Simulation summary

With LAK, we obtain for CrHf4NbN6 in P-3m1 an average DOS within approximately ±0.4 eV of the Fermi level of 0.292 states/eV per atom, a spin polarization P close to the Fermi level of -6.47 % and a maximum site-projected spin moment of 2.277 Bohr magnetons.

With DFT-PBEsol, we obtain for ordered PtGe$_{0.125}$Si$_{0.875}$ in Pm, no. 6 (biaxially strained by -2.25% in the (010) plane, cell otherwise fixed) an average DOS within approximately ±0.4 eV of the Fermi level of 0.229 states/eV per atom, an energy relative to the unstrained structure of 21.55 meV atom⁻¹ and a mean in-plane stress σ$_∥$ (positive = tensile) of -10.48 GPa.

Calculations on HfZr$_5$N$_6$ in C2/m, no. 12 ((010) biaxial strain, ε = +1.5%) with DFT-PBEsol yield an average DOS within approximately ±0.4 eV of the Fermi level of 0.311 states/eV per atom, an energy relative to the unstrained structure of 8.212 meV atom⁻¹ and a mean in-plane stress σ$_∥$ (positive = tensile) of 7.523 GPa.

Calculations on In$_4$B$_2$P$_3$Sb$_2$As in Cm, no. 8 with vdW-DF-cx yield an average DOS within approximately ±0.4 eV of the Fermi level of 0.300 states/eV per atom.

Calculations on Au$_4$Cu$_2$Pd$_3$Sb$_3$ in P3m1, no. 156 with vdW-DF yield an average DOS within approximately ±0.4 eV of the Fermi level of 0.469 states/eV per atom.

With DFT-r2SCAN, we obtain for AgInPBr in P2/m, no. 10 (under 6 GPa) an average DOS within approximately ±0.4 eV of the Fermi level of 0.223 states/eV per atom.

With PBE+D3(BJ), we obtain for ordered HfS$_{1.2}$Se$_{0.4}$Te$_{0.4}$ in Cm, no. 8 (remark: doubtful) an average DOS within approximately ±0.4 eV of the Fermi level of 0.130 states/eV per atom.

Calculations on CoNi$_4$Si$_{10}$ in R$\bar{3}$m, no. 166 ((0001) biaxial strain, ε = -1.2%) with DFT (LDA) yield an average DOS within approximately ±0.4 eV of the Fermi level of 0.221 states/eV per atom, an energy relative to the unstrained structure of 4.166 meV atom⁻¹ and a mean in-plane stress σ$_∥$ (positive = tensile) of -4.362 GPa.

With DFT (LDA), we obtain for CoGe$_2$ in Cmce, no. 64 (under 4 GPa) an average DOS within approximately ±0.4 eV of the Fermi level of 0.382 states/eV per atom.

Calculations on Pb$_3$Ge$_{13}$ in P3m1, no. 156 (under 2 GPa) with DFT-PBE yield an average DOS within approximately ±0.4 eV of the Fermi level of 0.172 states/eV per atom.

Calculations on WVSn$_2$S$_8$ in C2/m, no. 12 with DFT-PBEsol yield an average DOS within approximately ±0.4 eV of the Fermi level of 0.473 states/eV per atom.

With DFT-r2SCAN, we obtain for Th$_2$FeN$_3$ in Immm, no. 71 an average DOS within approximately ±0.4 eV of the Fermi level of 0.391 states/eV per atom.

With DFT-PBEsol, we obtain for ordered Zr$_{0.6}$Hf$_{0.4}$Se$_2$ in I4/mmm, no. 139 (under 1.5 GPa) (remark: doubtful) an average DOS within approximately ±0.4 eV of the Fermi level of 0.420 states/eV per atom.

With DFT-PBE, we obtain for Si$_{11}$C in Pm, no. 6 ((001) biaxial strain, ε = -0.5%) an average DOS within approximately ±0.4 eV of the Fermi level of 0.067 states/eV per atom, an energy relative to the unstrained structure of 0.690 meV atom⁻¹ and a mean in-plane stress σ$_∥$ (positive = tensile) of -1.127 GPa.

With DFT-PBEsol, we obtain for Mn$_2$ZnS$_3$ in C2/m, no. 12 (Immm ordered phase) (remark: not the ground state) an average DOS within approximately ±0.4 eV of the Fermi level of 0.528 states/eV per atom, a spin polarization P close to the Fermi level of -18.55 % and a maximum site-projected spin moment of 3.777 Bohr magnetons.

With DFT-PBEsol, we obtain for Ti$_4$PdNi$_3$Si$_4$ in Pm, no. 6 an average DOS within approximately ±0.4 eV of the Fermi level of 0.513 states/eV per atom.

With PW91, we obtain for Hf$_2$Ni$_3$Si$_4$ in Cmce, no. 64 ((001) biaxial strain, ε = +3%) an average DOS within approximately ±0.4 eV of the Fermi level of 0.433 states/eV per atom.

Calculations on InB$_5$N$_5$P in P3m1, no. 156 with PBE+D3(BJ) yield an average DOS within approximately ±0.4 eV of the Fermi level of 0.229 states/eV per atom.

Calculations on TiNb2N3 in C2/m (+1.5% biaxial strain in the (001) plane) with DFT-r2SCAN yield an average DOS within approximately ±0.4 eV of the Fermi level of 0.438 states/eV per atom.

Calculations on Ti$_2$V$_3$MoN$_6$ in P3m1, no. 156 (under 5 GPa) with DFT-PBEsol yield an average DOS within approximately ±0.4 eV of the Fermi level of 0.671 states/eV per atom.

Calculations on Si$_2$CGe in P3m1, no. 156 with GFN1-xTB (tight binding) yield an average DOS within approximately ±0.4 eV of the Fermi level of 0.102 states/eV per atom.

Calculations on Ta$_4$Co$_6$AgCu in Cm, no. 8 with DFT-PBEsol yield an average DOS within approximately ±0.4 eV of the Fermi level of 1.245 states/eV per atom.

Calculations on TaWS$_2$Se$_2$ in P3m1, no. 156 with PBE+D3(BJ) (remark: doubtful) yield an average DOS within approximately ±0.4 eV of the Fermi level of 0.348 states/eV per atom.

With DFT-PBEsol, we obtain for TiTaNb$_2$Ru$_8$ in R3m, no. 160 an average DOS within approximately ±0.4 eV of the Fermi level of 1.156 states/eV per atom.

With AM05, we obtain for Tl2Ba2CuO6 in Cmce (-2.4% biaxial strain in the (001) plane) an average DOS within approximately ±0.4 eV of the Fermi level of 0.153 states/eV per atom.

Calculations on La$_3$RuAl$_2$O$_9$ in Cmmm, no. 65 with r2SCAN+rVV10 yield an average DOS within approximately ±0.4 eV of the Fermi level of 0.156 states/eV per atom and a spin polarization P close to the Fermi level of -6.06 %.

Calculations on TiTaSi$_2$ in Pm, no. 6 with DFT-PBE yield an average DOS within approximately ±0.4 eV of the Fermi level of 0.537 states/eV per atom.

Calculations on Ni9Al3C in P4/mmm (at 3 GPa) with DFT-PBEsol yield an average DOS within approximately ±0.4 eV of the Fermi level of 0.615 states/eV per atom.

Calculations on Cr$_4$GaSe$_8$ in F$\bar{4}$3m, no. 216 (in the unit cell of Mo$_4$GaSe$_8$) with DFT-r2SCAN yield an average DOS within approximately ±0.4 eV of the Fermi level of 0.246 states/eV per atom, a spin polarization P close to the Fermi level of 92.32 % and a maximum site-projected spin moment of 2.735 Bohr magnetons.

Calculations on Zr10Al3Sb3 in P-62m (-1.2% biaxial strain in the (0001) plane) with AM05 yield an average DOS within approximately ±0.4 eV of the Fermi level of 0.644 states/eV per atom.

Calculations on TaNb$_2$C$_3$ in C2/m, no. 12 with r2SCAN+rVV10 yield an average DOS within approximately ±0.4 eV of the Fermi level of 0.396 states/eV per atom.

Calculations on AlB5N4Sb2 in Cm with DFT-r2SCAN (remark: doubtful) yield an average DOS within approximately ±0.4 eV of the Fermi level of 0.064 states/eV per atom.